First-principles data

compound; case; functional; remark; result
SiO2 on Si(111); "Si atom (bonded to 4 Si at 2.31 to 2.54 Å; 2.5 Å from the defect's centre; 1.6 Å into the Si from the interface) at interstitial H (charge -1; 0.6 Å into the amorphous SiO2 from the interface) in a stack"; HSE06; one small model of the interface; Si IAO charge (ground state) -0.25 e
reaction Ti(CH3CH(CH3)O)2* → Ti(CH3CH(CH3)O)* + CH3CH(CH3)O* on Al-terminated Al3Ti(110); -; harmonic transition-state theory on r2SCAN+rVV10//rev-vdW-DF2; "the same calculation in rev-vdW-DF2 missed its lab check on barriers; may include the slab's own magnetism; the program warned about an electronic state"; "log10 of the rate constant of the forward reaction in s⁻¹ at 200 °C 0.2; log10 of the rate constant of the forward reaction in s⁻¹ at 300 °C 2.4; log10 of the rate constant of the forward reaction in s⁻¹ at 400 °C 4.0"
aqueous cleavage of the Si-H bond of Si(OSiH3)(SiH3)2-H (a cluster model of silicon's native oxide) by water; 3 further explicit waters, in pure water, associative path; ωB97M-V/SMD//B3LYP-D4; this method missed its lab check; "Gibbs free energy barrier at 25 °C (largest rise from the reactants or any preceding minimum) 93.9 kJ/mol; base-10 logarithm of the per-bond Eyring rate (s⁻¹) in neat water at 25 °C -3.7"
gas-phase dissociative electron attachment e⁻ + AlMe2Et → AlMeEt⁻ + CH3; -; PBE0-D3(BJ)//ωB97X-D3(BJ); not checked against measurements; 0 K thermochemical limit for the reaction 2.54 eV